DFT results

Calculations on the transition state for diffusion of N into the Mo/Si-terminated tetragonal MoSi2(110) surface (most weakly bound N adatom at a coverage of 9.3 atoms/nm² (5 per cell), the rest remaining adsorbed, between its most stable surface site and its most stable subsurface site within 2.15 Å of the surface) with rev-vdW-DF2 (remark: the layer reconstructs the surface, and other reconstructions may be lower; a whole plane shifted sideways, so it may depend on the slab's size) yield a largest displacement of a host atom (in the cell, from all its N atoms together) of 1.38 Å and a strain energy of the host lattice (in the cell, from all its N atoms together) of 3.53 eV.
Calculations on subsurface interstitial H under the Si/Ti-terminated TiSi(210) surface (axes b < c < a, the most weakly bound atom of an adsorbed layer of 10.3 H atoms/nm² (10 per cell), with the others left on the surface, most stable site 2.15 to 4.3 Å deep) with rev-vdW-DF2 yield a largest displacement of a host atom (in the cell, from all its H atoms together) of 0.28 Å and a strain energy of the host lattice (in the cell, from all its H atoms together) of 0.69 eV.